[HSE] FePd8 (1 0 0) (I4/mmm), 8.2 Å film: computed bandgap = 0.00 eV
[GGA-PBEsol] B4CrW3 (0 1 0) (Imm2), 7.7 Å film: electron work function = 4.77 eV